According to DFT (r2SCAN), Rb3HgO(PO4) (space group Cm, No. 8) has a modulus of rigidity (G) of 5 GPa and a Young modulus of 12 GPa.
At the DFT (r2SCAN) level, Ag4Hf3S8 (space group P4332, No. 212) shows a net spin moment of 0.00 Bohr magnetons per atom.
According to HSE06, with r²SCAN's spin-orbit correction, LaGaSnO5 (space group Pbam, No. 55) (wavelength: 193, thickness: 1200, diameter: 40, bias: 3, gap: HSE06, bands: semilocal) has a calculated absorber energy bandgap (E_g) in the photodiode of 4.36 eV.
According to DFT (r2SCAN), the (110) MnCo surface (space group Pm-3m, No. 221) has a workfunction of 4.35 eV.
At the r²SCAN+rVV10 level, YBe2(BO3)2(OH)·H2O (space group P1, No. 1) shows a density ρ of 2.92 g/cc, an energy relative to competing phases of 36 meV atom⁻¹ and a cohesive energy of 5.93 eV atom⁻¹.
At the AMSET without the carriers' screening of phonons (r²SCAN's bands fitted to HSE06's, with spin-orbit coupling) level, magnesium polonide (MgPo) (space group P63/mmc, No. 194) (temperature: 900, bands: hse06, carriers: electrons, doping: 19) shows a μ_e (AMSET, 900 K) of 46 cm2/V·s, an AMSET electron mobility along the second-best axis at 900 K of 44 cm2/V·s, a Fröhlich scattering fraction for electrons in the impurity-free crystal at 900 K of 98 %, a polar optical phonon scattering rate of electrons in the pure crystal at 900 K of 169.6 per ps, a μ_n from AMSET at 900 K and 10¹⁹ electrons/cm³ of 45 cm2/V·s and an electrical conductivity at an electron concentration of 10¹⁹ cm⁻³ and 900 K (AMSET) of 224 S/cm.
At the r²SCANh level, BaPbTi2O6 (space group Amm2) shows a calculated smallest direct band-gap energy E_g,dir of 3.76 eV, a bandgap calculated with spin–orbit coupling (SOC) of 3.52 eV, a density ρ of 7.01 g/cc and an energy relative to competing phases of 8 meV atom⁻¹.
At the DFT (r2SCAN) level, KIn2As2 (space group R-3m, No. 166) shows a majority-minus-minority spin polarisation of the current of 0.00 %, a minimum plasma energy ħω_p over all directions of 1.08 eV, a maximum plasma frequency over all directions of 2.40 eV, a product of bulk resistivity and electron mean free path of 52.2 10⁻¹⁶ Ω m², a ρ × λ (best axis) of 38.9 10⁻¹⁶ Ω m² and a ρ_0λ along the worst transport axis of 165.8 10⁻¹⁶ Ω m².
According to full matrix elements in PBEsol, on HSE06's bands, SrZnOTe (space group P63mc, No. 186) (carriers: holes) has a full-matrix-element hole mobility of 78 cm2/V·s.
According to a thermal average over PBEsol's bands (fitted to HSE06's, with spin-orbit coupling), ordered Ga0.5Al0.5Sb (space group P-4m2, No. 115) has a m*_cond (electrons, HSE06 bands) of 0.150 m_e.
According to r²SCANh, NdWBO6 (space group P21, No. 4) has a volume per atom of 12.3 A^3/atom.
According to phonons alone in r²SCAN, at 300 K, CuBe4 (space group I4/m) (spin-orbit: if heavy) has a phonon contribution to the electrical resistivity at room temperature of 7.15 μΩ-cm and a r2SCAN electron mean free path at room temperature, including any spin-orbit correction of 15.8 nm.
At the r²SCAN+rVV10 level, Ba2NdAlO5 (space group P21, No. 4) (remark: 4f moments left out) shows a net spin moment of 0.00 Bohr magnetons per atom.
At the r²SCAN+rVV10 level, Rb2Cu2TiTe4 (space group P42/mcm, No. 132) shows a density ρ of 5.24 g/cc, an energy relative to competing phases of -50 meV atom⁻¹ and a cohesive energy of 3.59 eV atom⁻¹.
In the lab, MnSi (P213) shows a saturation moment per atom of 0.2 μB (below Curie temperature). At the DFT (r2SCAN) level, FeSi-type manganese silicide shows a net spin moment of 1.01 Bohr magnetons per atom.
At the a fit to the RPA's screening (on r²SCAN's bands) level, AgZn2InSe4 (space group I-42m, No. 121) shows an inverse screening length of 1.19 Å⁻¹.
According to r²SCAN+rVV10 with independent particles and HSE06's gap, at long wavelengths, LiGaSi2SeS (space group P-3m1, No. 164) has a long-wavelength birefringence in the independent-particle approximation of 0.032 and a long-wavelength refractive index (IPA) of 2.72.
At the DFT (r2SCAN) level, Sr4Ca5MgTe10 (space group R-3m) shows a volume per atom of 33.9 A^3/atom.
At the G₀W₀@r²SCAN level, KNbTe2 (space group R3m, No. 160) shows a G₀W₀ onset energy for fast impact ionization by hot electrons of 2.2 eV, a calculated G0W0 band gap used for the impact ionization rates of 0.87 eV, a G0W0 onset energy for rapid impact ionization by hot holes of 3.2 eV and a G0W0 electron lifetime at 15 eV above the CBM of 0.42 fs.
At the r²SCAN+rVV10 level, LiSb2Se4 (space group Fd-3m, No. 227) shows an ω_p,a of 2.41 eV, an ω_p,b of 2.41 eV, a plasma frequency along the c axis of 2.41 eV and a maximum plasma frequency over all directions of 2.41 eV.
At the r²SCAN, from the Fermi surface level, ThMg3Ru4 (space group R-3m, No. 166) shows a mean plasma frequency of 3.14 eV.
According to hybrid DFT (HSE06), TbB3O6 (space group Ibam) (remark: 4f levels left out) has a calculated smallest direct band-gap energy E_g,dir of 7.17 eV.
In the lab, SnSe (Pnma) shows a formation enthalpy of -88.6 kJ/mol. According to r²SCAN+rVV10, stannous selenide (SnSe) (space group P63/mmc, No. 194) has a formation energy per atom of -0.36 eV atom⁻¹.
At the DFT (r2SCAN) level, MgGa2GeN4 (space group R-3, No. 148) shows a density ρ of 3.53 g/cc and a cohesive energy of 4.19 eV atom⁻¹.